a-InGaZnO4 (cooling rate 270 K/ps), In atom (with a share of the trapped electrons; neighbours O at 2.10, 2.14, 2.27, 2.28 and 2.35 Å; nearest metal Ga at 3.02 Å; 2.06 Å from the defect) at an O vacancy (charge 0; the missing O was bonded to 2 In and 1 Ga; nearest metals In at 1.7 Å, In at 2.1 Å, Ga at 2.4 Å, Ga at 3.1 Å and Ga at 3.4 Å) by HSE06 ΔSCF on r2SCAN geometries (remark: not checked against measurements; a learned potential made the glass; the structure isn't a minimum in HSE06) → EB(In 3d) − ⟨EB(In 3d, defect-free film)⟩ -0.28 eV